Computed values

Crystal	Symmetry	Case	Theory	Remark	Result
gaseous HfF4(AsH3)	-	name: (arsine)tetrafluorohafnium	r2SCAN-D4//ωB97X-D3(BJ)	not checked against measurements	vertical ionization energy 11.07 eV; adiabatic ionization energy (the cation is in loosely held pieces) 9.58 eV; adiabatic electron affinity 0.50 eV; anion vertical detachment energy 1.66 eV
aqueous conversion of [Co(C3H5O3)(H2O)5]⁺ (octahedral, quartet, ligand bound by 1 carboxyl O, protonated at alcohol O) to [Co(C3H5O3)(H2O)4]⁺ (octahedral, quartet, ligand bound by 1 alcohol OH and 1 carboxyl O, protonated at coordinated alcohol O)	-	balanced by liquid water; ligand, in any protonation state: L-lactate	ωB97M-V/SMD//B3LYP-D4 with no outer waters	not checked against measurements	standard Gibbs energy change at 25 °C -4.2 kJ/mol
SiH2I adsorbed on Si-terminated PtSi(011) (axes b < a < c)	-	-	optB88-vdW//rev-vdW-DF2	the same calculation in rev-vdW-DF2 missed its lab check	formation energy (against SiH4(g), HI(g) and H2(g)) -1.82 eV
MoO3(a) → MoO2(a) + O(a) on the Mo(110) facet	-	-	harmonic transition-state theory on rev-vdW-DF2	this method missed its lab check on barriers	log10 of the forward rate constant in s⁻¹ (200 °C) 9.9; log10 of the forward rate constant in s⁻¹ (300 °C) 10.3; log10 of the forward rate constant in s⁻¹ (400 °C) 10.7; log10 of the backward rate constant in s⁻¹ (300 °C, per site at unit coverages) 3.7; log10 of the reaction probability per collision from the gas (300 °C) 0.0
monoclinic HfO2	P21/c	interstitial H next to interstitial H, charge -1, spin 1/2, about Ci symmetry, nucleus: Hf with 2 H at 2.05 to 2.49 Å and 7 O at 2.07 to 2.28 Å, 2.05 Å from the atom with the most spin, mean of 2 alike	PBEsol on HSE06 geometries	hardly checked against measurements for such a metal; this charge is never the stable one; the orbital term is left out, and may be large; the isotropic part lacks core polarization	isotropic ¹⁷⁷Hf hyperfine coupling a 56.4 MHz; axial ¹⁷⁷Hf hyperfine coupling b (A∥ = a + 2b) 8.39 MHz
the reaction Mo((CH3)3CN)(NH)* → Mo((CH3)3CN)* + NH* on Mo/N-terminated β-Mo2N(001)	-	-	harmonic transition-state theory on optB88-vdW//rev-vdW-DF2	the same calculation in rev-vdW-DF2 missed its lab check on barriers; the program warned about an electronic state	log10 of the forward rate constant in s⁻¹ (200 °C) -3.1; log10 of the forward rate constant in s⁻¹ (300 °C) -0.3; log10 of the forward rate constant in s⁻¹ (400 °C) 1.7; log10 of the backward rate constant in s⁻¹ (300 °C, per site at unit coverages) 7.3
metal-ferroelectric-metal stack of (001)-oriented P4mm PbTiO3 and Pt(001) electrodes at zero bias	-	TiO2-terminated film of 17 cation planes under -1% biaxial strain, fcc Pt electrodes coherently strained to the film, sharp interfaces, monodomain	LDA on r2SCAN+rVV10 geometries	the same calculation in HSE06 missed its lab check	electron barrier (interface that the polarization points away from) 0.75 eV; electron barrier (interface that the polarization points toward) 0.71 eV; hole barrier (interface that the polarization points away from) 0.90 eV; hole barrier (interface that the polarization points toward) 0.95 eV
clean Cu(111)	-	bis(ethylcyclopentadienyl)ruthenium adsorbed on a full inhibitor layer of butanethiol (bound by BuSH → C4H9S* + ½ H2; 6.1 per nm²), less one molecule per cell,, 1.48 nm² periodic slab model	r2SCAN+rVV10	-	shortest distance from the molecule's H to an inhibitor's H 2.15 Å; height of the precursor's Ru above the undisturbed layer's top heavy atom 2.6 Å; net Bader charge of the adsorbed molecule 0.00 e